Calculated properties

HSE run on Cd3Hg2ZnS6 (P3m1, no. 156) finished: formation energy = -0.62 eV/atom